crystal	symmetry	theory	computed minimum direct band gap [eV]
Hf3Zr2S5Se5	Cm	r2SCAN+D3(BJ)	0.978
HgCd₃O₄	Pmn2₁, #31	HSE06	0.605